Crystal	Symmetry	Case	Method	Remark	Result	experiment
NiPtBi2	P-3m1	(10-10) surface, 11.1 Å film	DFT-PBEsol	-	electron work function 4.18 eV	-
PdAl	P213	Hf substituting for Pd, 1 in 16	DFT-r2SCAN	-	a 4.907 Å; mean dopant-site bond length (CN = 13) 2.871 Å; per-atom volume change ΔV/V0 2.619 %	-
ZrAl8B18	C2/m, no. 12	near pair	HSE12+SOC	-	average DOS within approximately ±0.4 eV of the Fermi level 0.109 states/eV per atom	-
Sb4SeTe5	Imm2	-	MACE-MPA-0 (machine-learned potential)	without LO-TO splitting	top zone-centre optical mode 130 cm⁻¹	-
FePd3Cu	Cmcm	-	DFT (LDA)	-	total magnetic moment per atom 0.79 μB/atom	-
CaYAgCu	F-43m, no. 216	neutral antisite Ca on the Y sublattice (Ca_Y), 32-atom supercell, referenced to the pure elements	DFT (LDA)	doubtful: it includes the strain energy of another functional's geometry	E_form 0.01 eV	-
SnGe	Cm	neutral Ge vacancy (next to 1 Ge and 3 Sn), 36-atom cell	DFT-r2SCAN	-	average DOS within approximately ±0.4 eV of the Fermi level 0.211 states/eV per atom	-
Ti7C2N5	C2/m, no. 12	N-site P (P_N) (site 2 of 3), 10% P doping	DFT-r2SCAN	-	a 10.14 Å; b-axis length 3.060 Å; c lattice constant 9.182 Å; mean dopant-site bond length (CN = 6) 2.317 Å; per-atom volume change ΔV/V0 4.276 %	-
ScInN2	P4mm, no. 99	neutral In vacancy defect (Vac_In) (site 1 of 3), calculated in a cell of 48 atoms	DFT-r2SCAN	-	mean radial displacement of the defect's first coordination shell (positive outward) 0.095 Å; largest displacement of a host atom 0.106 Å	-
NbSn3S8	P3m1, no. 156	S-site Sb (Sb_S) (site 3 of 8), 1 of 24 replaced	PBEsol+DMFT	-	maximum equal-time d-shell moment 1.693 μ_B	-
SiC	R3m, no. 160	sheet, 3 ML	DFT-HSE06	-	calculated minimum vertical band gap 2.659 eV; hole eff. mass (directional harmonic avg.) 0.976 m₀	bulk SiC (3C, F-43m): smallest direct gap 6.0 eV (298 K)
Co2Al3Si	Fd-3m, no. 227	neutral C at an interstitial site (C_i), 24-atom supercell, referenced to the pure elements	DFT-r2SCAN	-	E_form 2.56 eV	-
LaRuIn5	P4/mmm, no. 123	neutral antisite La on the In sublattice (La_In) (11-fold site), 28-atom supercell, referenced to the pure elements	DFT-PBEsol	-	E_form 0.03 eV	-
P4N6O	Pnnm	(010) surface, 3.4 Å film	DFT-r2SCAN	-	E_surf 1.41 J/m²	-
BaNiAuP	P4/nmm, no. 129	(101) surface plane, film thickness 7.3 Å	DFT-r2SCAN	doubtful	average DOS within approximately ±0.2 eV of the Fermi level 0.680 states/eV per atom	-
Fe3Co4	I4/mmm	(101) surface, 8.3 Å film	EAM (force field)	-	E_surf 2.06 J/m²	-